Computed values

[MS2] Zn3Ga in I4/mmm: formation energy per atom = 0.03 eV atom⁻¹
[PET-MAD-S 1.6 (machine-learned potential)] ZnPtSb in No. 216: formation energy per atom = -0.45 eV atom⁻¹